Computed values

[LDA] 7-layer stack of H-MoTe2 in AbA BcB CaC AbA BcB CaC AbA stacking, stacking written from the bottom layer up, anion sites capitalized (remark: not checked against measurements; the LDA lacks long-range dispersion): interlayer binding energy per interface = 13.66 meV/Å^2
[LDA] 4-layer stack of InSe in AbbA CaaC AbbA BccB stacking, stacking written from the bottom layer up, anion sites capitalized (remark: not checked against measurements; the LDA lacks long-range dispersion): interlayer binding energy per interface = 10.20 meV/Å^2